DFT results

RPBE predicts that B diffusion along the (10-12)[1-210] symmetric tilt grain boundary in hcp Ru (remark: the same calculation in r2SCAN missed its lab check) has a substitutional B energy relative to the most stable B site there of 0.44 eV and an energy penalty for interstitial occupancy by B relative to its most stable state there of 0.00 eV.

r2SCAN predicts that boron diffusion along the CSL heterointerface of Rh(111) and N-terminated TaN(0001) in the WC structure (16:13 surface unit cells, twist angle 13.9°, in-plane strain in TaN of 1.5% and 1.5%) (remark: this method missed its lab check; an idealized interface) has a substitutional B energy relative to the most stable B site there of 0.00 eV and an energy penalty for interstitial occupancy by B relative to its most stable state there of 0.00 eV.